First-principles data

Q: What does HSE06 give for MgCd₃AsSe₂I in P1?
A: The average distance d_avg from Mg to the 3 nearest atoms is 2.574 Å.

Task: estimate the HSE06 result for Mg₃CdAsSe₂I in P1.
Answer: average distance d_avg from Mg to the 3 nearest atoms 2.569 Å